- monoclinic Al2Rb2S3Se (Pm): r²SCAN volume 32.5 Å³ per atom
- triclinic In4O12Sn3 (P1): r²SCAN onset of strong absorption (10 per μm) 3.612 eV, reflectance at 589 nm 13.92 %, refractive index at 589 nm 2.189, extinction coefficient at 589 nm 0.048, refractive index at 193 nm 2.165, extinction coefficient at 193 nm 0.580
- orthorhombic CdO2Zn (Cmc21): r²SCAN computed smallest direct gap 0.456 eV
- monoclinic C6CrMo2NbW2 (Cm): r²SCAN transverse speed of sound in a polycrystal 4.664 km/s, elastic Debye temperature 708.1 K